compound & symmetry & system & functional & remark & highest phonon wavenumber at q = 0 (without LO–TO splitting) [cm-1] \\
\hline
Os3As2 & P-3m1 & - & PBEsol & without LO-TO splitting & 274 \\
AlAsSiSe & P3m1 & +2% axial strain in the [11-20] direction & PET-MAD-S 1.6+D3(BJ) (machine-learned potential) & without LO-TO splitting & 490 \\
TaPt2Ni & I4/mmm & - & EAM (force field) & doubtful: it relaxed to a cell whose proportions differ from the given one's by over 8%; without LO-TO splitting & 213 \\
LuRhH6 & R-3m & - & PET-OMAD-S (machine-learned potential) & without LO-TO splitting & 2049 \\